DFT results

crystal, symmetry, theory, result
(102)-oriented tetragonal Sr2CuGaO3S surface, P4/nmm, r2SCAN meta-GGA, surface energy 0.86 J/m2
rhombohedral Ir3Al4, R-3m, r2SCAN meta-GGA, formation energy -0.92 eV/atom
CaMg15Cd8Te8Se16, P1, HSEsol, formation energy -1.10 eV/atom
orthorhombic Sc4CuS2, Cmcm, r2SCAN meta-GGA, shear modulus 51 GPa; Young's modulus 130 GPa
FeSiB, C2/m, r2SCAN meta-GGA, elongation of the equilibrium shape 1.39; flatness of the equilibrium shape 1.07; share of the equilibrium shape on its main form of face 36 %; mean surface energy of the equilibrium shape 2.102 J/m²; formation energy of a 5 nm particle 0.000 eV per atom; sphericity of the equilibrium shape 0.91
rhombohedral Na2CaSi4, R-3m, r²SCAN+rVV10, "barrier to sliding 1.42 meV/Å²; barrier to sliding, at the harder gap if there are two 1.42 meV/Å²"
Sc2In4O9, P-3c1, HSE06 hybrid DFT, formation energy -2.29 eV/atom
LiNb3O8, P21/c, r2SCAN meta-GGA, density 4.99 g/cm³; energy above competing phases -14 meV/atom; cohesive energy 6.50 eV/atom
MgHgTe2, P-4m2, r²SCAN+rVV10, mean surface energy of the equilibrium shape 0.32 J/m²; share of the equilibrium shape on its main form of face 31 %; flatness of the equilibrium shape 1.443; elongation of the equilibrium shape 1; sphericity of the equilibrium shape 0.89; formation energy of a 5 nm particle -0.488 eV per atom
triclinic LiC5H3O4N2·H2O, P1, HSE06 hybrid DFT, calculated band gap 4.34 eV
(10-2)-oriented monoclinic SrGaTaO5 surface, C2/c, r2SCAN meta-GGA, surface energy 1.05 J/m2
(021)-oriented orthorhombic Hf2ZnN surface, Cmcm, r2SCAN meta-GGA, work function 3.90 eV
(111)-oriented tetragonal ScMgAl2 surface, P4/mmm, r²SCAN+rVV10, surface energy 1.52 J/m2
Ca16TiSi7O32, P1, r2SCAN meta-GGA, density 3.34 g/cm³; energy above competing phases 23 meV/atom; cohesive energy 6.20 eV/atom
beta-GeSe2, P21/c, HSE06+D3, magnetic moment 0.00 μB/atom
(010)-oriented monoclinic NaAg7Cd16Ga8S32 surface, Cm, r2SCAN meta-GGA, surface energy 0.47 J/m2